With rev-vdW-DF2, we obtain for atomic Si adsorbed on Ru/Si-terminated CsCl-type RuSi(110) precovered with 14.4 Si per nm² (0.97 nm² cell) (remark: the surface itself rearranges; an adsorbed state may be short-lived) a d_min(Si_ads-Si_surf) of 2.31 Å.
With ωB97X-D3(BJ), we obtain for the transition state of the gas-phase ligand exchange HfI4 + BCl3 → HfClI3 + BCl2I (singlet path, step 2 of 2) a r_B–I (bond formed during the reaction) of 2.20 Å and a boron-iodine bond order from Mayer analysis for the bond that the reaction forms of 0.99.
With r²SCAN on HSE06 geometries, we obtain for an Y-for-Al substitution complexed with an O monovacancy (Y_{Al}–V_{O}) in alpha-alumina (charge +1, spin 1/2, about C1 symmetry, nucleus: O with 4 Al at 1.85 to 1.99 Å, 1.95 Å from the atom with the most spin) an oxygen-17 quadrupole coupling constant (QCC) of 2.65 MHz and a net unpaired spin inside the atomic Voronoi polyhedron of 0.043 electrons.
Calculations on the etch step Cl2(g) → Cl (held as an anion, near the surface but with no covalent bond to it) + Cl (on the site's own Si and its neighbour Si), with the surface's Si-Si (the named bond) parted (the first reaction of Cl2 near the Si-Si dimer bond of (*Si)2(*SiCl)SiCl; biaxially strained by -2%) on Si(100)-(2×1):Cl with one Cl per dimer atom (1.14 nm² cell) with transition-state theory on rev-vdW-DF2//r²SCAN+rVV10 (remark: r2SCAN+rVV10 missed its lab check on barriers; another bond may react more easily) yield a log10 of the elementary-step rate per free surface site in s⁻¹ from the gas at p = 1 Torr and T = 25 °C of -5.3, a log10 of the elementary-step rate per free surface site in s⁻¹ from the gas at p = 1 Torr and T = 250 °C of -2.0, a log10 of the elementary-step rate per free surface site in s⁻¹ from the gas at p = 1 Torr and T = 600 °C of -0.1, a log10(k/s⁻¹) for barrier crossing from the adsorbed state at 25 °C of 1.7 and a log10(k/s⁻¹) for barrier crossing from the adsorbed state at 250 °C of 5.9.
Calculations on Mg substituting for one Sc atom at a depth of 2.6 Å in Sc-terminated ScSi(010) (axes c < a < b) with rev-vdW-DF2 (remark: this method missed its lab check on pure metals; run without spin, though it may be magnetic; reference state: run without spin, though it may be magnetic) yield a segregation energy ΔE_seg referenced to a like site 4.8 Å beneath the surface (negative values favour this site) of 0.01 eV.
With r²SCAN+rVV10 on r²SCAN geometries, we obtain for the recoil ejection of Si(OH) from the surface of amorphous Si2N2O terminated by 1.7 NH2, 3.4 OH and 3.4 NH per nm² (kick along the outward normal to the group Si(OH) as a whole, which has 1 Si-O and 2 Si-N bonds to the surface and whose Si lies 2.26 Å below the highest atom, 1.18 nm² cell at 0 K) (remark: not checked against measurements; a learned potential made the glass) an unrelaxed removal energy of neutral Si(OH) (all atoms fixed) of 13.93 eV.
Calculations on the reaction N2H4* → 2 NH2* on Ru(10-15) precovered with 1.8 (EtCp) per nm² (1.69 nm² cell) with rev-vdW-DF2 (remark: not checked against measurements) yield an energy change of the surface reaction, each species adsorbed on its own of -2.69 eV.
Calculations on an In atom (neighbours O at 2.10, 2.11, 2.13, 2.14 and 2.26 Å; nearest metal In at 3.15 Å; 4.48 Å from the defect) at an O vacancy (charge +1; the missing O was bonded to 2 In and 1 Ga; nearest metals In at 1.8 Å, In at 2.2 Å, Ga at 2.8 Å, In at 3.2 Å and In at 3.5 Å) in amorphous multicomponent oxide with In, Ga and Zn cations in a mole ratio of 10:1:1 with HSE06 on r²SCAN geometries (remark: not checked against measurements; a learned potential made the glass; it may ionize in a larger cell; this method's Ga and In couplings were 30 to 70% too small in two measured radicals; the isotropic part lacks core polarization; this form is never the stable one in HSE06) yield a ¹¹⁵In hyperfine tensor average (A_xx + A_yy + A_zz)/3 of 70.2 MHz, a ¹¹⁵In hyperfine coupling tensor principal component (smallest in magnitude) of 67.7 MHz, a middle eigenvalue of the In-115 hyperfine matrix (ordered by magnitude) of 67.8 MHz and a principal value of A(¹¹⁵In) with the largest magnitude of 75.2 MHz.
Calculations on perovskite CaTiO3 with 4 Bi for Ca and 4 Sc for Ti in 8 formula units (one quasi-random cell, stress-free, space group Cc, pseudocubic axes a ≤ b ≤ c, single domain at 0 K and fixed strain) with LDA (remark: the same calculation in r2SCAN+rVV10 missed its lab check; the perovskite cell's tilts and polarity may come from its cation order; the cell is polar, so this may be a frozen ferroelectric's response; r2SCAN+rVV10 overestimates undoped CaTiO3's permittivity) yield a mean static relative permittivity of 49.3, an a-axis static dielectric constant of 46.0, a static permittivity ε_b of 46.0 and a static dielectric tensor component ε_cc of 55.9.
With transition-state theory on RPBE//r²SCAN+rVV10, we obtain for the etch step (*Ge)2(*GeH)Si(OH) + H2O(g) + H2O(g) → (*Ge)(*GeH)Si(OH)2 + *GeH + H2O(g) (H2O breaking the Si-Ge back bond, with a second H2O as the proton's relay) on Si0.5Ge0.5(100) with Si–OH and Ge–H on every dimer, alternating between the two sides of the row (at the Si that starts bonded to O at 1.66, Ge at 2.39, Ge at 2.39 and Ge at 2.46 Å, whose 2.39 Å bond breaks, 1.22 nm² cell) (remark: r2SCAN+rVV10 missed its lab check on barriers; one random arrangement of the alloy) a log10(k/s⁻¹) for barrier crossing from the adsorbed state at 25 °C of -17.2, a log10(k/s⁻¹) for barrier crossing from the adsorbed state at 250 °C of -5.0 and a log10(k/s⁻¹) for barrier crossing from the adsorbed state at 600 °C of 1.5.
Calculations on the product complex of the gas-phase ligand exchange Zr(N(CH3)2)4 + SiH2Cl2 → Zr(N(CH3)2)3Cl + SiH2ClN(CH3)2 (singlet) with ωB97X-D3(BJ) yield a ΔS(298 K, 1 bar) relative to separated reactants of -231.9 J/(mol K), a N–Si bond length (additional bond between the reactants) of 2.01 Å, a Mayer bond order for the additional inter-reactant N-Si bond of 0.57 and a net charge of the first reactant fragment from Hirshfeld population analysis of 0.37 e.
With r²SCAN+rVV10//rev-vdW-DF2, we obtain for the step Si2H6* → SiH3SiH2* + H* on Cp-precovered NiSi(111) (Ni/Si termination, 1.9 Cp nm⁻²) (1.54 nm² cell) (remark: the same calculation in rev-vdW-DF2 missed its lab check on clean surfaces' barriers; getting through the layer probably has a higher barrier; it binds differently on the clean surface; the clean surface's cell may differ in width; the clean surface's value is doubtful) a ΔΔE_TS (covered − clean, each vs. gas phase) of 0.22 eV.
Calculations on H transfer from adsorbed COOH to the Si/Ti-terminated C54-TiSi2(131) surface (unit cell with a < b < c) to give CO2* and H* with rev-vdW-DF2 (remark: not checked against measurements) yield an energy change of the surface reaction, each species adsorbed on its own of -0.57 eV.
Calculations on one I atom captured by the Si monovacancy in trinickel silicide (Ni3Si) (Pm-3m) with r2SCAN (remark: not checked against measurements; the lowest interstitial has a host atom off its site, which may take a high barrier to reach; the whole cell distorts with the interstitial, so it may depend much on the cell's size; the small cell strains the interstitial, raising its energy) yield a log₁₀ c_v for 50% I trapping at 100 °C (c_v in vacancies per host atom) of -92.8, a log₁₀ c_v for 50% I trapping at 400 °C (c_v in vacancies per host atom) of -50.8 and a log₁₀ c_v for 50% I trapping at 800 °C (c_v in vacancies per host atom) of -31.3.
With RPBE//rev-vdW-DF2, we obtain for Rh(hfac)(CO)2* → Rh(hfac)(CO)* + CO* on Rh(111) with 7.6 H atoms nm⁻² preadsorbed (1.57 nm² cell, hfac: hexafluoroacetylacetonate) (remark: the barrier may be too high, as the path starts above the reactants' lowest state) an activation barrier relative to the adsorbed reactant of 0.38 eV, a transition-state energy relative to the gas-phase reactant of 0.40 eV and a ΔΔE_TS (covered − clean, each vs. gas phase) of 0.54 eV.
With PBEsol on HSE06 geometries, we obtain for a Ga-for-Mg substitution complexed with a Sc-for-Mg substitution (Ga_{Mg}–Sc_{Mg}) in magnesium oxide (MgO) (charge -1, spin 1/2, about C2v symmetry, nucleus: O with 5 Mg at 2.03 to 2.13 Å and 1 Sc at 2.20 Å, 2.2 Å from the atom with the most spin, mean of 2 alike) (remark: not a gapped ground state in this method; the sign means little, as η is near 1) an oxygen-17 quadrupole coupling constant (QCC) of -0.52 MHz.
Calculations on the nearest metal to an H on metal at interstitial H (charge -1) in amorphous multicomponent oxide with In, Ga and Zn cations in a mole ratio of 5:1:3 with LAK on r²SCAN geometries (remark: such values missed their lab check; a learned potential made the glass; some sites include a lasting rearrangement of the glass; most sites probably have a lower form) yield a ⁶⁷Zn QCC magnitude (C_Q), avg. of 11 sites where the metal is Zn of 18.5 MHz, a smallest magnitude of C_Q = e²qQ/h for ⁶⁷Zn among 11 sites where the species is Zn of 8.5 MHz, a largest absolute ⁶⁷Zn quadrupole coupling constant C_Q among 11 sites occupied by Zn of 33.2 MHz, a 1σ variation over 11 Zn sites in the unsigned ⁶⁷Zn NMR quadrupolar coupling C_Q of 6.9 MHz, a size of the quadrupole coupling C_Q of ⁶⁷Zn, mean over the 4 sites where it's bonded to 3 O and 1 H of 16.4 MHz and a size of the quadrupole coupling C_Q of ⁶⁷Zn, mean over the 7 sites where it's bonded to 4 O and 1 H of 19.7 MHz.
Calculations on BH3(ads) → BH2(ads) + H(ads) on Ir(111) at a Cl precoverage of 7.8 nm⁻² (1.03 nm² cell) with optB88-vdW//rev-vdW-DF2 (remark: the same calculation in rev-vdW-DF2 missed its lab check on clean surfaces' barriers; the layer rearranges into a higher form than its reference, and a lower one may exist; the search may have missed a lower arrangement of the layer; the saddle is mainly another motion than the bond's breaking; further bonds break past the saddle) yield an activation barrier relative to the adsorbed reactant of 0.11 eV.
Calculations on a Si dangling bond with three Si back-bonds in the near-interface region of Si(001) covered by HfO2 (0.7 Å into the Si from interface 2, the lower (001) face of Si against HfO2, total charge 0, reaction: Si-H + H2O → Si-OH + H2) with r²SCAN+rVV10 (remark: one path at one site in one model; an end point may not be fully relaxed; more than one step, with one saddle converged; not checked against measurements) yield a TS energy vs. isolated neutral passivated site + H2O(g) of -0.24 eV.
Calculations on the gas-phase reaction Rh(C5H4CH3)(C6H8) + CH3SH → Rh(CH3S)(C6H8) + C5H5CH3 (MeCpH: 1-methylcyclopentadiene, chd: 1,3-cyclohexadiene) with transition-state theory with Eckart tunneling on r²SCAN-D4//ωB97X-D3(BJ) (remark: the same calculation in ωB97M-V missed its lab check on rates; part of the path wasn't followed, so the barrier may be higher) yield a log10 rate constant (cm3 molecule-1 s-1, 100 °C, high-P limit) of -24.5, a log10 rate constant (cm3 molecule-1 s-1, 200 °C, high-P limit) of -21.4, a log10 rate constant (cm3 molecule-1 s-1, 300 °C, high-P limit) of -20.1 and a log10 rate constant (cm3 molecule-1 s-1, 400 °C, high-P limit) of -19.3.
With DD-RSH-CAM, we obtain for Ag on Al's site in Al7BN8 (Cm) (an ordered alloy, on the 4b site with 4 N neighbours at a mean 1.90 Å) (remark: less sure for a partly filled d or f shell) a trap level E_t − E_v (3+/2+) of 0.72 eV, a trap depth E_c − E_t (3+/2+) of 5.17 eV, a trap level E_t − E_v (2+/0) of 1.97 eV, a trap depth E_c − E_t (2+/0) of 3.93 eV, a trap level E_t − E_v (0/-) of 2.27 eV and a trap depth E_c − E_t (0/-) of 3.62 eV.
Calculations on the etch step (*Ge)2(*GeH)Ge(NH2) + HF(g) → (*Ge)2GeF(NH2) + *GeH2 (HF breaking the Ge-Ge dimer bond) on Ge(100)-(2×1):H with one H per dimer atom (1.28 nm² cell) with HSE06-D3(BJ)//r²SCAN+rVV10 (remark: its k-points omit Γ, so the gap may be too wide) yield a calculated E_gap (thin slab, incl. surface states, before reaction) of 1.75 eV, an energy of the highest occupied state of the initial slab, referenced to vacuum of -4.94 eV, a position of the slab's lowest empty level prior to reaction, with the vacuum level set to zero of -3.19 eV, a calculated gap between the highest occupied and lowest unoccupied levels of the thin slab at the TS, including surface states of 1.64 eV and a calculated band gap of the thin slab with adsorbed products, including surface states of 1.85 eV.
Calculations on the reaction O-AlMe(OiPr)* + N2O → O-Al(OMe)(OiPr)* + N2 (oxidant's insertion; following O-H* + AlMe2(OiPr) → O-AlMe(OiPr)* + CH4; the grafted Al is bonded to one O and one OH of the surface) on α-cristobalite SiO2(101) with a single-silanol surface concentration of 4.9 × 10¹⁴ cm⁻² (1.63 nm² cell) with r²SCAN+rVV10 yield an energy of the slab's highest occupied state with respect to vacuum prior to reaction of -6.75 eV, a slab ε_LUMO referenced to the vacuum level (before reaction) of -1.47 eV, a change in outward dipole moment per cell from the initial surface to the transition state of 0.12 e Å and a Hirshfeld partial charge of the reacting Al at the TS of 0.46 e.
With r2SCAN, we obtain for a B-for-C substitution complexed with a B-for-Si substitution (B_{C}–B_{Si}) in 3C-silicon carbide (3C polytype, charge 0, C3v symmetry, atom: the defect's B nearest to Si, with 3 Si as neighbours) an Einstein frequency along the stiffest axis (all other atoms fixed) of 809 cm-1, a middle principal Einstein frequency of the atom with the rest of the lattice held fixed of 808 cm-1 and a ν̃_E (softest axis, all other atoms fixed) of 410 cm-1.
Calculations on the reaction H2O* → OH* + H* on Si-terminated tetragonal WSi2(112) precovered with 14.5 O per nm² (1.24 nm² cell) with r²SCAN+rVV10//rev-vdW-DF2 (remark: the same calculation in rev-vdW-DF2 missed its lab check on clean surfaces' barriers; the layer has a lower arrangement that the search missed; the surface itself rearranges; the layer rearranges into a higher form than its reference, and a lower one may exist; may include a further rebuilding of the surface; only an estimate, as no saddle converged) yield a ΔΔE_TS (covered − clean, each vs. gas phase) of 0.07 eV.
With HSE06 ΔSCF, we obtain for a Si atom (bonded to 4 O at 1.58 to 1.62 Å; 3.8 Å from the defect's centre; 3.3 Å into the amorphous SiO2 from the other interface) at interstitial C (charge +2; 3.9 Å into the amorphous SiO2 from the interface) in a stack of SiO2 layer on the 4H-SiC(11-20) surface (remark: atoms' shifts narrowly missed their lab check; one small model of the interface; includes a wider rearrangement of the stack; not converged with the cell's size; the frozen core made Si's shifts 12% too large in test molecules; includes this model's interface dipole) a ΔBE(Si 2p) vs. the interior average of defect-free 4H-SiC of 2.59 eV.
Calculations on Mo in place of one Si atom in the top plane of the Mo/Si-terminated tetragonal MoSi2(110) surface with BEEF-vdW on rescaled rev-vdW-DF2 geometries (remark: the same calculation in rev-vdW-DF2 missed its lab check on pure metals) yield an E_f(Mo_Si) with respect to solid Mo and Si of 0.62 eV and a segregation energy ΔE_seg referenced to a like site 4.5 Å beneath the surface (negative values favour this site) of -2.46 eV.
With r²SCAN with a full core hole, we obtain for an O atom (neighbours In at 2.06 Å (which has 5 O), In at 2.15 Å (6 O), In at 2.25 Å (5 O)) in amorphous multicomponent oxide with In, Ga and Zn cations in a mole ratio of 4:2:3 (defect-free, quenched sample 6, 1 eV broadening, energy scale calibrated to ZnO's measured peak) (remark: not checked against measurements; a learned potential made the glass) an oxygen K-edge photoabsorption cross section at peak 1 of 5 of 1.04 Mb, a X-ray absorption cross-section σ at the 2nd of 5 O K-edge peaks of 0.68 Mb, an oxygen K-edge X-ray absorption cross section at peak 3 of 5 of 0.42 Mb, a photoabsorption cross-section σ at O K-edge peak 4 of 5 of 0.41 Mb and a photoabsorption cross-section σ at O K-edge peak 5 of 5 of 0.43 Mb.
Calculations on a B atom (in B2H6; bonded to 4 H, and to Hf of the surface) of reacted B2H6 (rearranged) on surface-fluorinated monoclinic HfO2(001) bearing 7.6 bridging fluorine atoms per square nanometer (coverage 0.95 per nm²) with r²SCAN on r²SCAN+rVV10 geometries (remark: one of several forms of this termination; the surface is metastable, as it has a lower form; other products may be lower) yield a Bader charge on B in the ground state of 1.75 e, a Bader charge on core-ionised B, counting the hole's positive charge of -0.05 e and a screening electrons gained by the adsorbate with the core hole (Bader count, which overstates charge transfer) of 0.19.
Calculations on a Cr-for-Ta substitution (Cr_{Ta}) in tantalum carbide (TaC) (Fm-3m) with r2SCAN (remark: not checked against measurements) yield a defect formation energy of dissolved Cr, chemical potentials fixed by bulk Cr and bulk Ta of 1.45 eV.
Calculations on gaseous BiI (name: bismuth monoiodide) with binary-encounter-Bethe (BEB) theory on G0W0 levels//ωB97X-D3(BJ) (remark: this method missed its lab check) yield a total electron ionization (EI) cross-section maximum of 11.5 Å².
With r²SCAN+rVV10 + harmonic transition-state theory on rescaled rev-vdW-DF2 geometries and vibrations, we obtain for hydrogen outdiffusion at the molybdenum (111) surface (1.9 H atoms/nm², from its most stable site up to 2.15 Å deep to that on the surface, no tunneling) (remark: the same calculation in rev-vdW-DF2 missed its lab check; run without spin, though it may be magnetic) a log₁₀ rate constant (s⁻¹) at 200 °C of 9.1, a log₁₀ rate constant (s⁻¹) at 300 °C of 9.8 and a log₁₀ rate constant (s⁻¹) at 400 °C of 10.4.